Crystal & System & Theory & Remark & Result \\
\hline
single Ca atom on a freestanding h-BN monolayer with a tetravacancy made by removing one nitrogen atom and its three nearest neighbours & relaxed adsorption geometry & r2SCAN+rVV10 & - & Bader charge of Ca 1.63 e; Hirshfeld magnetic moment of Ca 0.04 Bohr magnetons; total spin moment M_tot 4 Bohr magnetons; minimum Ca–N separation 2.51 Å; minimum Ca–B separation 2.85 Å \\
amorphous Ta2O5 with one added Ca atom & +2 charge state, average over supercells & DFT-r2SCAN & a learned potential made the glass & Bader charge on the calcium (Ca) atom before migration 1.66 e; total magnetic moment in the initial state of migration 0 Bohr magnetons; distance from Ca to its nearest atom at the start of migration 2.30 Å; host strain energy at the start of the migration path 1.52 eV \\